First-principles data

a free-standing (101) film of 6 cation layers cut from tetragonal (P42/nmc) Hf0.5Zr0.5O2, indexed on a 3.6 × 3.6 × 5.2 Å cell, Hf and Zr in alternate planes, bare, doped with 1 Si for Hf per 45 Å² cell, dopants in the second cation layer; r2SCAN+rVV10 (remark: not checked against measurements); mean effective coordination number of Si: 4.0; mean bond length of Si: 1.679 Å; mean Bader charge of Si: 3.21 e; mean change in the bond vectors far from the dopants: 0.04 Å